## tetragonal intermetallic Co₄AgAl₅ [P4/mmm]
PET-OMat-S (machine-learned potential) results
remark: without LO-TO splitting
highest zone-center phonon frequency: 388 cm⁻¹

## trigonal Hg₂Zn₄S₅Se [P3m1]
Stillinger-Weber (force field) results
remark: without LO-TO splitting
highest zone-center phonon frequency: 457 cm⁻¹

## tetragonal rubidium potassium cadmium oxide RbKCdO₂ [I4mm]
PBEsol+D3(BJ) results
remark: without LO-TO splitting
highest zone-center phonon frequency: 636 cm⁻¹

## monoclinic magnesium zinc mercury sulfide MgZnHg₄S₆ [Cm]
PET-OMat-S+D3(BJ) (machine-learned potential) results
remark: without LO-TO splitting
highest zone-center phonon frequency: 355 cm⁻¹

## rhombohedral strontium ruthenium platinum oxide Sr₈RuPtO₁₂ [R3̄]
MACE-MPA-0 (machine-learned potential) results
remark: without LO-TO splitting
highest zone-center phonon frequency: 540 cm⁻¹

## triclinic C₃₄H₂₀F₄O₂ [P1̄], pressurized to 3 GPa
r²SCAN+D3(BJ) results
remark: without LO-TO splitting
highest zone-center phonon frequency: 3262 cm⁻¹

## Ir4Zn3In3 [P2/m]
PET-MAD-S 1.6 (machine-learned potential) results
remark: without LO-TO splitting
highest zone-center phonon frequency: 239 cm⁻¹

## rhombohedral intermetallic Mg₄PdHg₂ [R3̄m]
DFT-HSE06 results
remark: without LO-TO splitting
highest zone-center phonon frequency: 246 cm⁻¹

## tetragonal lanthanum platinum bismuth oxide LaPtBiO [P4/nmm]
MACE-MPA-0 (machine-learned potential) results
remark: doubtful: it relaxed to a cell whose proportions differ from the given one's by over 8%; without LO-TO splitting
highest zone-center phonon frequency: 330 cm⁻¹

## triclinic zinc mercury sulfide Zn₅HgS₆ [P1]
PET-OMAD-S (machine-learned potential) results
remark: without LO-TO splitting
highest zone-center phonon frequency: 347 cm⁻¹

## monoclinic Cu₂AgAsSO₃ [Cm]
MACE-MPA-0 (machine-learned potential) results
remark: without LO-TO splitting
highest zone-center phonon frequency: 631 cm⁻¹

## tetragonal intermetallic Fe₂PtCoNi₄ [P4/mmm]
DFT (LDA) results
remark: without LO-TO splitting
highest zone-center phonon frequency: 278 cm⁻¹

## hexagonal scandium tin nitride Sc₃SnN₂ [P6₃/mmc]
DFT-PBEsol results
remark: without LO-TO splitting
highest zone-center phonon frequency: 543 cm⁻¹

## trigonal Mo₂VSi₃C₆ [P3m1]
PET-OMat-S (machine-learned potential) results
remark: without LO-TO splitting
highest zone-center phonon frequency: 768 cm⁻¹

## monoclinic As₆S₂Te₇ [C2/m]
MACE-MPA-0+D3(BJ) (machine-learned potential) results
remark: without LO-TO splitting
highest zone-center phonon frequency: 242 cm⁻¹

## CaLaFe4Si4 [P4/mmm]
DFT-PBEsol results
remark: without LO-TO splitting
highest zone-center phonon frequency: 434 cm⁻¹